Calculated properties

## CoCs3F5 in I4/mcm, tetragonal
r2SCAN+U shifted to the HSE06 gap results
onset of direct absorption at 1 per μm: 5.34 eV
computed onset above band gap: 0.19 eV
onset of direct absorption at 10 per μm: 8.07 eV
direct absorption at 589 nm: 0.00 per μm
efficiency of an ideal solar cell 0.5 μm thick by direct absorption: 0.0 %

## Zr3Nd4O12 in P-1, triclinic
r2SCAN shifted to the HSE06 gap results
remark: 4f levels left out
onset of direct absorption at 1 per μm: 5.77 eV
computed onset above band gap: 0.12 eV
onset of direct absorption at 10 per μm: 6.17 eV
direct absorption at 589 nm: 0.00 per μm
efficiency of an ideal solar cell 0.5 μm thick by direct absorption: 0.0 %

## Ba5HB3O9 in C2221, orthorhombic
r2SCAN shifted to the HSE06 gap results
onset of direct absorption at 1 per μm: 5.20 eV
computed onset above band gap: 0.09 eV
onset of direct absorption at 10 per μm: 5.57 eV
direct absorption at 589 nm: 0.00 per μm
efficiency of an ideal solar cell 0.5 μm thick by direct absorption: 0.0 %

## BiYO2Se in P21/m, monoclinic
r2SCAN shifted to the HSE06 gap results
onset of direct absorption at 1 per μm: 3.41 eV
computed onset above band gap: 0.54 eV
onset of direct absorption at 10 per μm: 3.63 eV
direct absorption at 589 nm: 0.00 per μm
efficiency of an ideal solar cell 0.5 μm thick by direct absorption: 1.5 %

## CoCu2B2O6 in P21/c, monoclinic
r2SCAN+U shifted to the HSE06 gap results
onset of direct absorption at 1 per μm: 3.17 eV
computed onset above band gap: 0.06 eV
onset of direct absorption at 10 per μm: 3.31 eV
direct absorption at 589 nm: 0.00 per μm
efficiency of an ideal solar cell 0.5 μm thick by direct absorption: 3.0 %

## MgNi2Se2O6Cl2 in C2/m, monoclinic
r2SCAN+U shifted to the HSE06 gap results
onset of direct absorption at 1 per μm: 4.74 eV
computed onset above band gap: 0.13 eV
onset of direct absorption at 10 per μm: 5.05 eV
direct absorption at 589 nm: 0.00 per μm
efficiency of an ideal solar cell 0.5 μm thick by direct absorption: 0.0 %

## MgAl(HPO4)(PO4)·2H2O in P21
r2SCAN shifted to the HSE06 gap results
onset of direct absorption at 1 per μm: 7.92 eV
computed onset above band gap: 0.73 eV
onset of direct absorption at 10 per μm: 9.26 eV
direct absorption at 589 nm: 0.00 per μm
efficiency of an ideal solar cell 0.5 μm thick by direct absorption: 0.0 %

## antipovite (Cu5O10P2)
r2SCAN shifted to the HSE06 gap results
onset of direct absorption at 1 per μm: 3.58 eV
computed onset above band gap: 0.17 eV
onset of direct absorption at 10 per μm: 3.72 eV
direct absorption at 589 nm: 0.00 per μm
efficiency of an ideal solar cell 0.5 μm thick by direct absorption: 1.0 %

## RhCo2CsCl8 in R-3, rhombohedral
r2SCAN+U+rVV10 shifted to the HSE06 gap results
onset of direct absorption at 1 per μm: 3.08 eV
computed onset above band gap: 0.07 eV
onset of direct absorption at 10 per μm: 3.31 eV
direct absorption at 589 nm: 0.00 per μm
efficiency of an ideal solar cell 0.5 μm thick by direct absorption: 3.5 %

## Hf3Li14Rb2O14 in Immm, orthorhombic
r2SCAN shifted to the HSE06 gap results
onset of direct absorption at 1 per μm: 6.55 eV
computed onset above band gap: 0.18 eV
onset of direct absorption at 10 per μm: 7.11 eV
direct absorption at 589 nm: 0.00 per μm
efficiency of an ideal solar cell 0.5 μm thick by direct absorption: 0.0 %

## GaMg2PN4 in Pmn21, orthorhombic
r2SCAN shifted to the HSE06 gap results
onset of direct absorption at 1 per μm: 4.72 eV
computed onset above band gap: 0.66 eV
onset of direct absorption at 10 per μm: 5.59 eV
direct absorption at 589 nm: 0.00 per μm
efficiency of an ideal solar cell 0.5 μm thick by direct absorption: 0.0 %

## VSrSi2O6 in C2/c, monoclinic
r2SCAN+U shifted to the HSE06 gap results
onset of direct absorption at 1 per μm: 4.67 eV
computed onset above band gap: 1.20 eV
onset of direct absorption at 10 per μm: 5.28 eV
direct absorption at 589 nm: 0.00 per μm
efficiency of an ideal solar cell 0.5 μm thick by direct absorption: 0.0 %